Computed values

| formula | case | method | remark | result |
|---|---|---|---|---|
| a Ga dangling bond (backed by three N) near the interface of Al2O3 on Al0.25Ga0.75N(0001) | 0.9 Å into the Al0.25Ga0.75N from interface 1, the Ga face, (0001), of Al0.25Ga0.75N against Al2O3, total charge 0, reaction: Ga-H → bare Ga + H on a nearby anion | HSE06 + transition-state theory with a kT/h prefactor | one path at one site in one model; not checked against measurements | log10 of the ZPE-corrected forward rate constant in s⁻¹ at 125 °C -17.9; log10 of the ZPE-corrected forward rate constant in s⁻¹ at 400 °C -5.1; log10 k_−1 (k_−1 in s⁻¹, reverse step, ZPE-corrected) at 125 °C 4.8; log10 k_−1 (k_−1 in s⁻¹, reverse step, ZPE-corrected) at 400 °C 8.4 |
| ZB indium arsenide | substitutional Ga impurity at the In site, neutral | HSE06 (partly with r²SCAN force constants) + T-matrix | not checked against measurements | f_res,min from the phonon scattering phase shifts, sharp or broad resonance 2.5 THz |